AuAlSe2 [I-42d] | DFT-HSE06 | calculated Eg 1.2 eV